[DFT-HSE06] wurtzite GaN [P63mc], Ca on Ga's site next to Fe on Ga's site, charge 0, spin 2, about Cs symmetry, nucleus: Ga with 4 N at 1.94 to 1.97 Å, 3.16 Å from the atom with the most spin, mean of 2 alike (remark: the isotropic part lacks core polarization): isotropic ⁶⁹Ga hyperfine coupling a = 10.1 MHz, axial ⁶⁹Ga hyperfine coupling b (A∥ = a + 2b) = 1.19 MHz
[PBEsol on HSE06 geometries] HfO2 [Pca21], Sr on Hf's site next to Ta on Hf's site, charge -2, spin 1/2, about C1 symmetry, nucleus: Sr with 8 O at 2.27 to 3.05 Å, part of the defect, 3.7 Å from the atom with the most spin (remark: the electron may be partly the host's own; the sign means little, as η is near 1): quadrupole coupling eQVzz/h of ⁸⁷Sr = -44.2 MHz